Simulation summary

diamond cubic Si in Fd-3m, Be on Si's site, charge -2, Td symmetry by PBEsol at r2SCAN's lattice -> mean distance from Be to 4 Si neighbours (for the defect's Be, 64-site cell, one k-point) 2.197 Å